Formula, Symmetry, System, Theory, Remark, Result
CdGaI3, R-3, -, r²SCAN+rVV10, -, formation energy -0.49 eV per atom
K2CdZnP2, P-6m2, -, DFT-r2SCAN, -, net magnetic moment 0.00 μB per atom
Sc3PbH, Pm-3m, -, r²SCAN+rVV10, -, formation energy -0.48 eV per atom
Zr2Ga, "I4/mcm, no. 140", -, DFT-r2SCAN, -, net magnetic moment 0.00 μB per atom
ScRh3V4O16, "C2/m, no. 12", -, DFT (LDA), -, density 4.81 g/cm³
Ba2La6Te7, "Fm-3m, no. 225", -, r²SCAN+rVV10, -, net magnetic moment 0.00 μB per atom
Cs4Zr6SbTe11, Pm, -, DFT-r2SCAN, -, density 5.25 g/cm³; energy above competing phases 37 meV/atom; cohesive energy 4.07 eV/atom; states at Fermi level 0.40 per eV per atom
Tb2Cu2In, "P4/mbm, no. 127", -, DFT-r2SCAN, -, volume 21.1 Å³ per atom
uranium trisilicide (110) surface, "Pm-3m, no. 221", -, DFT-r2SCAN, -, surface energy 1.74 J/m²
"1.42 µm of AlGaAsP, doped to 1e15 cm⁻³", -, -, "band-to-band tunnelling in the simulated diode, from HSE06-matched PBE bands", an upper limit, log10 of the tunnelling current at breakdown -20 A/cm²
BaPd2Si, Pnma, (001) surface, DFT-r2SCAN, -, work function 3.17 eV
ThP2 (111) surface, "Pnma, no. 62", -, r²SCAN+rVV10, -, surface energy 1.11 J/m²